First-principles data

formula  symmetry  functional  result
BaGeV2O8  C2/m  DFT (r2SCAN)  elastic modulus c46 -5.8 GPa
CuAlSeS  I2_12_12_1, no. 24  DFT (r2SCAN)  elastic modulus c44 46.2 GPa; elastic modulus c55 48.0 GPa; elastic modulus c66 47.6 GPa
Y6Bi2SbTe3  C2/m, no. 12  r2SCAN+rVV10  elastic modulus c11 147 GPa; elastic modulus c12 19.8 GPa; elastic modulus c13 23.8 GPa; elastic modulus c22 112 GPa; elastic modulus c23 62.6 GPa; elastic modulus c33 106 GPa
Nb2Mn3Ir  P6_3/mmc, no. 194  DFT (r2SCAN)  elastic modulus c11 285 GPa; elastic modulus c12 96.4 GPa; elastic modulus c13 94.5 GPa; elastic modulus c33 342 GPa; elastic modulus c44 111 GPa
C7H5ClN2O2  P-1  r2SCAN+rVV10  elastic modulus c44 4.8 GPa; elastic modulus c55 9.3 GPa; elastic modulus c66 10.6 GPa; elastic modulus c14 0.1 GPa; elastic modulus c15 -2.1 GPa; elastic modulus c16 -10.2 GPa
Ca2ZnN2  I4/mmm, no. 139  DFT (r2SCAN)  elastic modulus c11 163 GPa; elastic modulus c12 32.9 GPa; elastic modulus c13 44.7 GPa; elastic modulus c33 241 GPa; elastic modulus c44 29.7 GPa; elastic modulus c66 58.4 GPa
Sr3ZnAl  Cmcm, no. 63  r2SCAN+rVV10  elastic modulus c11 49.0 GPa; elastic modulus c12 14.4 GPa; elastic modulus c13 8.2 GPa; elastic modulus c22 33.8 GPa; elastic modulus c23 14.0 GPa; elastic modulus c33 49.0 GPa
KZn2(BO3)Br2  R32  DFT (r2SCAN)  elastic modulus c11 89.7 GPa; elastic modulus c12 36.1 GPa; elastic modulus c13 20.2 GPa; elastic modulus c33 31.6 GPa; elastic modulus c44 6.3 GPa; elastic modulus c14 3.1 GPa
Ba2AgP2  C2/m, no. 12  r2SCAN+rVV10  elastic modulus c44 33.1 GPa; elastic modulus c55 37.5 GPa; elastic modulus c66 21.2 GPa; elastic modulus c15 -9.7 GPa; elastic modulus c25 -0.2 GPa; elastic modulus c35 0.6 GPa
RhPt9Ga2  P4/mmm  DFT (r2SCAN)  elastic modulus c11 312 GPa; elastic modulus c12 219 GPa; elastic modulus c13 207 GPa; elastic modulus c33 324 GPa; elastic modulus c44 75.8 GPa; elastic modulus c66 81.3 GPa
LiTlNd2Mo4O16  C2/c, no. 15  DFT (r2SCAN)  elastic modulus c11 82.4 GPa; elastic modulus c12 36.2 GPa; elastic modulus c13 27.9 GPa; elastic modulus c22 110 GPa; elastic modulus c23 36.3 GPa; elastic modulus c33 89.0 GPa
Sc4SeS2  R-3m  DFT (r2SCAN)  elastic modulus c11 161 GPa; elastic modulus c12 35.8 GPa; elastic modulus c13 58.8 GPa; elastic modulus c33 150 GPa; elastic modulus c44 46.7 GPa; elastic modulus c14 25.0 GPa